Simulation summary

compound; symmetry; system; method; remark; result
Sc4SbTe3; Cmmm; neutral Sc(i) center, calculated in a cell of 32 atoms; HSE12s; -; DOS within ~0.4 eV of EF 0.542 states/eV per atom
bismuth selenide Bi3Se4; R-3m; Zr(Bi) center (site 2 of 2), site fraction 1/12; optB88-vdW; -; DOS within ~0.4 eV of EF 0.524 states/eV per atom
Ca-Zn-Sn compound CaZnSn; Pnma; (001) facet, 15.9-Å-thick slab; PBEsol; -; WF 2.74 eV
Ca3PBr2Cl; P4/mmm; -; mBEEF; -; "directionally averaged hole effective mass (harmonic mean) 0.554 m0; ΔH_mix relative to Ca3PBr3 (Pm-3m) and Ca3PCl3 (Pm-3m) 6.223 meV per atom"
W2Nb2VCr3C6; Pm; -; r²SCAN; -; formation enthalpy -0.17 eV atom⁻¹
Y-Mn-Ga compound YMn2Ga4; I4/mmm; (101) facet, 12.1-Å-thick slab; HSE06; -; WF 4.42 eV
CsRb3Cd2Sn2; Pm; -; r2SCAN+D3(BJ)-ATM; -; "calculated largest spacing between adjacent energy levels near the Fermi level 0.376 eV; calculated E_gap (HOMO-LUMO) 0.376 eV"
Hg2Zn3Se3Te2; R3m; (11-20) surface, 6.3 Å film; HSE12; -; calculated E_gap 2.30 eV
Mg-Sc-Pt-Cu compound MgScPtCu; F-43m; neutral V(Cu) center, 32-atom cell, μi = μi(pure element); r²SCAN; -; defect formation energy 0.23 eV
PtBi2; Pnnm; (001) surface, 10.4 Å film; HISS+SOC; doubtful: it includes the strain energy of another functional's geometry; surface energy per unit area 0.83 J m-2
AlGa3Ge2O10; Cm; -; MACE-MPA-0+D3(BJ) (machine-learned potential); -; bulk modulus B0 182 GPa
CdI2-type zirconium(IV) telluride; -; -; r2SCAN+rVV10; -; DOS within ~0.4 eV of EF 0.251 states/eV per atom